amorphous indium gallium zinc oxide with an atomic ratio of In:Ga:Zn = 3:2:1, In atom (bonded to 5 O; 3.04 Å from the defect) at interstitial H (charge +1; as a hydroxyl; nearest metals In at 2.6 Å, In at 2.6 Å, Ga at 2.6 Å, Ga at 2.7 Å and In at 3.0 Å)
functional: HSE06 on r2SCAN geometries
remark: such values missed their lab check, which had only other elements; a learned potential made the glass
¹¹⁵In NMR quadrupolar coupling parameter C_Q: 244 MHz

amorphous In-Ga-Zn oxide (In:Ga:Zn = 2:1:3), In atom (bonded to 5 O; 2.28 Å from the defect) at an O vacancy (charge +2; the missing O was bonded to 3 In and 1 Zn; nearest metals In at 2.3 Å, In at 2.3 Å, In at 2.4 Å, Zn at 2.8 Å and Zn at 3.3 Å)
functional: LAK on r2SCAN geometries
remark: such values missed their lab check, which had only other elements; a learned potential made the glass
¹¹⁵In NMR quadrupolar coupling parameter C_Q: 289 MHz

amorphous In-Ga oxide (In:Ga = 1:1), In atom (bonded to 6 O; to 5 O without the defect; 2.85 Å from the defect) at an O vacancy (charge +2; the missing O was bonded to 1 In and 2 Ga; nearest metals In at 2.2 Å, Ga at 2.4 Å, Ga at 2.8 Å, In at 2.9 Å and In at 3.4 Å)
functional: HSE06 on r2SCAN geometries
remark: such values missed their lab check, which had only other elements; a learned potential made the glass; includes a lasting rearrangement of the glass
¹¹⁵In NMR quadrupolar coupling parameter C_Q: 305 MHz

amorphous In-Zn oxide (In:Zn = 5:1), In atom (bonded to 6 O; 2.44 Å from the defect) at interstitial H (charge +1; as a hydroxyl; nearest metals Zn at 2.3 Å, In at 2.4 Å, In at 2.4 Å, In at 2.6 Å and In at 3.7 Å)
functional: HSE06 on r2SCAN geometries
remark: such values missed their lab check, which had only other elements; a learned potential made the glass
¹¹⁵In NMR quadrupolar coupling parameter C_Q: 230 MHz